Calculated properties

Task: estimate the r2SCAN+rVV10 result for initially pristine wurtzite ZnO(10-10) with HF adsorbed at 8.9 nm⁻² (1.34 nm² supercell) (remark: a rebuilt layer, which a real surface needn't reach; from a provisional projection).
Answer: mean ICOHP in the starting surface of the oxygen–zinc back bonds that remain intact, surface O subsequently bonded to 1 added H -1.87 eV and mean ICOHP of remaining oxygen–zinc back bonds after the modification at surface O attached to 1 added H -2.16 eV